Computed values

With PET-OMat-S (machine-learned potential), we obtain for Al1 Ga1 Ni3 Ti1 in Pmm2 (remark: doubtful) a volume of 12.6 Å³ per atom.

With SevenNet-l3i5 (machine-learned potential), we obtain for Cu2 K1 P1 Se4 in I222 a lowest optical phonon at the zone centre (negative if imaginary) of -33.30 cm⁻¹.

With r²SCAN+rVV10, we obtain for NbPt6Sn in P4/mmm (remark: doubtful: it includes the strain energy of another functional's geometry) a formation energy of -0.53 eV per atom.

Calculations on Hf1 Te8 Ti1 Zr2 in P2/m with DFT-LDA yield a density of states within about 0.4 eV of the Fermi level of 0.404 states/eV per atom.